Calculated properties

Task: estimate the HSE06 result for GaAlPAs [R3m] (-1% uniaxial strain along [0001]).
Answer: calculated band gap 2.1 eV

Task: estimate the B3LYP result for Cd5S4Se [R3m] (at 8 GPa).
Answer: volume 24 Å³/atom

Q: What does HSE06 give for PtZnAg2 [P4mm]?
A: The density of states within about 0.2 eV of the Fermi level is 0.221 states/eV per atom and the mean Fermi velocity is 11.90 10⁵ m/s.

Task: estimate the r2SCAN+SOC result for ordered GaP0.5Sb0.5 [R3m] (+2.4% [0001] uniaxial strain, lateral dimensions fixed).
Answer: density of states within about 0.2 eV of the Fermi level 0.019 states/eV per atom

Task: estimate the BEEF-vdW result for F6 Ni1 Pb2 [P-3].
Answer: elastic Debye temperature 231.0 K

Task: estimate the optB86b-vdW result for TiVGe [I4/mmm] (remark: doubtful: it includes the strain energy of another functional's geometry).
Answer: energy of formation -0.6 eV/atom

Task: estimate the HSEsol result for La2 Nb1 O8 V1 [I-4m2] (remark: doubtful: it includes the strain energy of another functional's geometry).
Answer: energy of mixing from LaVO4 and LaNbO4 in the I41/amd structure 1.775 meV/atom

Q: What does SOGGA give for Al3 Ni1 Ta2 [P6_3/mmc] (at p = 5 GPa)?
A: The density of states within about 0.4 eV of the Fermi level is 0.430 states/eV per atom.

Q: What does MACE-MPA-0 (machine-learned potential) give for VRuIrGa [F-43m]?
A: The shear modulus (Hill average) is 78.40 GPa, the Young's modulus (Hill average) is 212.3 GPa, the elastic constant C11 is 287.1 GPa, the elastic constant C12 is 220.8 GPa, the elastic constant C44 is 137.8 GPa and the Poisson's ratio (Hill average) is 0.354.

Task: estimate the LAK result for BeZnPbSiAs4 [I-4] (remark: doubtful: it includes the strain energy of another functional's geometry).
Answer: energy of formation -0.1 eV/atom

Q: What does PBEsol give for S1 Se1 Sn1 [I2_12_12_1]?
A: The mean electronic relative permittivity is 7.040 and the long-wavelength refractive index (mean over directions) is 2.653.

Task: estimate the r2SCAN+D3(BJ) result for rhombohedral Bi2Te3 [R-3m] (-1.2% uniaxial strain along [1-100]).
Answer: lowest optical phonon at the zone centre (negative if imaginary) 38.55 cm⁻¹

Task: estimate the r2SCAN result for Cu2 Ni1 W1 [Pmmm].
Answer: density of states within about 0.2 eV of the Fermi level 0.638 states/eV per atom, Drude plasma energy (mean over directions) 5.436 eV and resistivity times mean free path, ρλ (mean over directions) 8.574 10⁻¹⁶ Ω m²

Q: What does MS2 give for Cd2 Ti1 [P6/mmm]?
A: The volume is 19 Å³/atom.

Task: estimate the AM05 result for ZrSe2 [P21/m].
Answer: volume 23 Å³/atom

Task: estimate the PET-OMat-S (machine-learned potential) result for Au2 P1 Sr1 [I-4m2].
Answer: elastic constant C44 16.83 GPa and Poisson's ratio (Hill average) 0.338